{"compound": "Ru4GeSi3", "space_group": "R3", "system": "-1.5% biaxial strain in the (0001) plane", "method": "PBEsol", "energy relative to the unstrained cell [meV/atom]": 8.927, "mean in-plane stress, positive in tension [GPa]": -6.955}
{"compound": "NbOS", "system": "2D sheet, isotropic in-plane strain of +2.4%", "method": "r2SCAN", "remark": "doubtful", "work function [eV]": 6.2}